Calculated properties

According to mBEEF, NbTa2TiC4 (P4/mmm) has a calculated band-gap energy of 0.00 eV.
At the vdW-DF-cx level, TiZn3 (P63/mmc) (remark: doubtful: it includes the strain energy of another functional's geometry) shows a formation energy from the elements of -0.22 eV/atom.